Simulation summary

amorphous In-Ga oxide (In:Ga = 1:5), Ga atom (bonded to 4 O; 2.70 Å from the defect) at interstitial H (charge +1; as a hydroxyl; nearest metals Ga at 2.4 Å, In at 2.6 Å, Ga at 2.7 Å, Ga at 2.9 Å and Ga at 3.0 Å) by r2SCAN (remark: such values missed their lab check; a learned potential made the glass) -> ⁷¹Ga C_Q 14.2 MHz, asymmetry parameter of the nuclear quadrupole interaction 0.74
amorphous gallium zinc oxide with an atomic Ga:Zn ratio of 5:1, Ga atom (bonded to 4 O; to 5 O without the defect; 3.94 Å from the defect) at interstitial H (charge -1; as a hydroxyl; nearest metals Ga at 2.4 Å, Ga at 2.5 Å, Ga at 2.9 Å, Ga at 3.0 Å and Ga at 3.2 Å) by LAK on r²SCAN geometries (remark: such values missed their lab check; a learned potential made the glass; metals trap two of the electrons; includes a lasting rearrangement of the glass) -> ⁷¹Ga C_Q 22.9 MHz
amorphous gallium zinc oxide with an atomic Ga:Zn ratio of 2:1, Ga atom (bonded to 4 O at 1.82 to 1.88 Å), sample 5, generated by quenching, no defect introduced by r²SCAN with semicore states (remark: such values missed their lab check; a learned potential made the glass) -> ⁷¹Ga C_Q -25.8 MHz
amorphous indium gallium oxide with an atomic In:Ga ratio of 1:2, Ga atom (bonded to 4 O at 1.81 to 1.91 Å), sample 7, generated by quenching, no defect introduced by r²SCAN with semicore states (remark: such values missed their lab check; a learned potential made the glass) -> ⁷¹Ga C_Q 28.2 MHz